Computed values

r²SCAN run on NdAu₂Si₂ [I4/mmm] finished: density = 10.38 g/cm^3, energy above the convex hull of competing phases = -27 meV/atom, density of states at the Fermi energy = 0.23 per eV per atom
r²SCAN run on Mg3B5C [P-62m] finished: density = 2.80 g/cm^3, energy above the convex hull of competing phases = 4 meV/atom, cohesive energy of the solid = 5.04 eV per atom, density of states at the Fermi energy = 0.10 per eV per atom
r²SCAN run on PaB₆ [Pm-3m] finished: density = 7.32 g/cm^3, energy above the convex hull of competing phases = 79 meV/atom, cohesive energy of the solid = 6.59 eV per atom, density of states at the Fermi energy = 0.28 per eV per atom
r2SCAN+rVV10 run on Cs₂KCoF₆ [Fm-3m] finished: density = 4.66 g/cm^3, energy above the convex hull of competing phases = -49 meV/atom, cohesive energy of the solid = 4.12 eV per atom
LDA run on Y₂IrI₂ [P-3m1] finished: density = 7.12 g/cm^3, density of states at the Fermi energy = 0.64 per eV per atom
r2SCAN+rVV10 run on cesium iodide [Fm-3m] finished: density = 3.82 g/cm^3, energy above the convex hull of competing phases = 41 meV/atom, cohesive energy of the solid = 2.88 eV per atom [measured: CsI (CsCl type, Pm-3m): density = 4.51 g/cm³; CsI (Pm-3m): cohesive energy = 127 kcal/mol (eight-coordinate structure)]
r²SCAN run on Ac₂O₂Te [I4/mmm] finished: density = 8.24 g/cm^3, energy above the convex hull of competing phases = -241 meV/atom, cohesive energy of the solid = 6.28 eV per atom
r2SCAN+U run on NiInO₃ [R3] finished: density = 6.92 g/cm^3, energy above the convex hull of competing phases = 72 meV/atom
r²SCAN run on calcium metatantalate [P-3] finished: density = 6.91 g/cm^3, cohesive energy of the solid = 7.14 eV per atom
r²SCAN run on Ir₄InSb₁₂ [Im-3] finished: density = 9.44 g/cm^3, energy above the convex hull of competing phases = 55 meV/atom, cohesive energy of the solid = 3.95 eV per atom, density of states at the Fermi energy = 0.35 per eV per atom
optB86b-vdW run on ZnC₂N₃ [P-1] finished: density = 2.58 g/cm^3, energy above the convex hull of competing phases = 365 meV/atom
r2SCAN+rVV10 run on TiWSb₂O₈ [P1] finished: density = 6.50 g/cm^3, energy above the convex hull of competing phases = 9 meV/atom, cohesive energy of the solid = 5.72 eV per atom
r²SCAN run on perovskite mercury titanate [R-3c] finished: density = 8.62 g/cm^3, energy above the convex hull of competing phases = 73 meV/atom, cohesive energy of the solid = 4.82 eV per atom
r²SCAN run on La₂Pd₂O₅ [P4₂/m] finished: density = 7.48 g/cm^3, energy above the convex hull of competing phases = -60 meV/atom, cohesive energy of the solid = 5.76 eV per atom [measured: density = 7.555 g/cm³ (powder, X-ray)]
r²SCAN run on Ra2Mg [I4/mmm] finished: density = 4.76 g/cm^3, energy above the convex hull of competing phases = 35 meV/atom, cohesive energy of the solid = 1.52 eV per atom, density of states at the Fermi energy = 0.97 per eV per atom
r²SCAN run on Sr₃BP₃ [P6₃/m] finished: density = 3.19 g/cm^3, energy above the convex hull of competing phases = 152 meV/atom, cohesive energy of the solid = 4.07 eV per atom